Computed values

formula & space group & case & theory & remark & result \\
\hline
wurtzite AlN & - & complex of a Ti-for-Al substitution and a Zn-for-Al substitution, most stable configuration of each charge state & HSE06 & its two charges lie on unlike sites or axes; not checked against measurements & (0/-1) charge transition level above the VBM at -1.5% hydrostatic volume change 4.138 eV; (0/-1) charge transition level above the VBM at +1.5% hydrostatic volume change 4.042 eV; thermodynamic transition level ε(0/-1) relative to the valence band maximum under -2% biaxial strain in the (001) plane 4.424 eV; thermodynamic transition level ε(0/-1) relative to the valence band maximum under +2% biaxial strain in the (001) plane 3.741 eV; CTL (0/-1) from the valence band edge at -1% strain, [100] uniaxial loading, most favourable orientation 4.150 eV; CTL (0/-1) from the valence band edge at +1% strain, [100] uniaxial loading, most favourable orientation 4.023 eV \\
TaSi$_2$ & P6$_2$22 & Sn-for-Si substitution & PBEsol on r²SCAN geometries & not checked against measurements & dissolution energy of Sn with elemental bulk Sn and Si as reference states 1.80 eV \\
rutile TiO$_2$ & - & Os-for-Ti substitution, total spin moment of 2 μB in the +2 charge state and 3 μB in the +1 charge state & DD-r²SCAN + one-dimensional multiphonon theory with HSE06 coupling & depends on the cell's size; other routes probably dominate; depends on where the coupling is taken; such values missed their lab check badly, and real capture can be far faster & electron-capture cross section of the +2 charge state at 300 K, direct multiphonon process 1.3e-22 cm² \\
additional C atom in a-Ta$_4$N & - & one periodic cell, energetically preferred site, d(Ta) = 2.16, 2.18, 2.19, 2.22, 2.25, 2.28 Å, ZPE-uncorrected & PBEsol on rescaled r²SCAN geometries & not checked against measurements; a cell of the glass isn't fully settled; a most stable site has a host atom moved to another place, and a lower one may have been missed; a learned potential made the glass & per-atom solution energy at the ground-state site, relative to diamond -1.52 eV \\